DFT results

formula & space group & case & functional & result \\
\hline
C$_2$TiZr & P4/mmm, No. 123 & (110) facet, 15.9 Å thick & PBE & near-Fermi-level density of states (DOS, window half-width ≈ 0.2 eV) 0.163 states/eV per atom \\
LiAg & R-3m & (10-10) surface, 5.9 Å film & PBE & near-Fermi-level density of states (DOS, window half-width ≈ 0.2 eV) 0.384 states/eV per atom \\
vulcanite (cupric telluride) & - & - & r2SCAN+D4 & near-Fermi-level density of states (DOS, window half-width ≈ 0.2 eV) 0.326 states/eV per atom; Fermi-surface average of v$_F$ 7.324 10⁵ m/s \\
cobalt metal & - & film, in (110) orientation,, thickness of about 9 Å, with substitution of the outermost Co by Cu & PBEsol & near-Fermi-level density of states (DOS, window half-width ≈ 0.2 eV) 1.073 states/eV per atom; spin polarization near the Fermi level -68.99 %; highest spin moment of any atom 1.617 μ_B \\